Simulation summary

Task: estimate the DD-RSH-CAM result for InAl₂N₃ (space group P3m1) (uniaxially strained by -3% along [0001]).
Answer: theoretical band gap 2.95 eV